crystal; space group; method; refractive index in HSE06; birefringence in HSE06; observed
CaMn(CO3)2; R-3; HSE06, on the structure from r²SCAN+U, of the electrons alone, at long wavelengths; 1.666; 0.189; refractive index = 1.727 (kutnohorite, at 589 nm, in the basal plane), size of the birefringence = 0.19 (kutnahorite, at 589 nm)